DFT results

Task: estimate the r2SCAN meta-GGA result for F_i at the P-terminated core of the 30° Shockley partial in InP (F-43m, #216) (Burgers vector 1/6⟨112⟩, line along ⟨110⟩, glide plane (111), core structure: glide set, with its core atoms paired along the line, one defect per 16.7 Å of line).
Answer: nearest-neighbor distance of F at the dislocation core, charge state -1 2.32 Å, net atomic charge of F at the dislocation core from Löwdin population analysis, charge state -1 -0.57 e, separation between the most favourable binding site and the centre of the dislocation core in charge state -1 0.3 Å and excess Voronoi cell volume in the defect-free core at its preferred segregation site (charge state -1) 3.2 %